SmAg3(PO4)3 [Fm-3c, #226]
functional: DFT-r2SCAN
remark: 4f moments left out
net magnetic moment μ: 0.00 Bohr magnetons per atom

Al6C3N2 [R-3m, #166]
functional: DFT-PBE
net magnetic moment μ: 0.00 Bohr magnetons per atom

LiMgGaH6 [P42nm, #102]
functional: DFT-r2SCAN
net magnetic moment μ: 0.00 Bohr magnetons per atom

USiSe [I4/mmm, #139]
functional: DFT-r2SCAN
remark: the magnetic order is undecided
net magnetic moment μ: 0.72 Bohr magnetons per atom

MgMn2F6 [C2/m, #12]
functional: DFT-PBE
net magnetic moment μ: 0.56 Bohr magnetons per atom

RuV2O6 [P42/mnm, #136]
functional: r2SCAN+U
net magnetic moment μ: 0.44 Bohr magnetons per atom

La2Sb [I4/mmm, #139]
functional: r2SCAN+rVV10
net magnetic moment μ: 0.27 Bohr magnetons per atom

TbAuAs2 [Cmce, #64]
functional: DFT-r2SCAN
remark: 4f moments left out
net magnetic moment μ: 0.00 Bohr magnetons per atom

Tl2Ba(SeO4)2 [R-3m, #166]
functional: DFT-r2SCAN
net magnetic moment μ: 0.00 Bohr magnetons per atom

Ac2MnPdO6 [R-3, #148]
functional: r2SCAN+U
net magnetic moment μ: 0.00 Bohr magnetons per atom

CsPdSn4 [I4/mcm]
functional: DFT-r2SCAN
net magnetic moment μ: 0.00 Bohr magnetons per atom

TmPtAl [Pnma, #62]
functional: DFT-PBE
remark: 4f moments left out
net magnetic moment μ: 0.00 Bohr magnetons per atom

TlLaOSe [R-3m, #166]
functional: r2SCAN+rVV10
net magnetic moment μ: 0.00 Bohr magnetons per atom

Ti2TcFe [Fm-3m]
functional: DFT-r2SCAN
net magnetic moment μ: 0.12 Bohr magnetons per atom

CsSr2Sb [Fm-3m, #225]
functional: r2SCAN+rVV10
remark: the magnetic order is undecided
net magnetic moment μ: 0.40 Bohr magnetons per atom

NiO(OH) [Pmn21, #31]
functional: r2SCAN+U
net magnetic moment μ: 0.25 Bohr magnetons per atom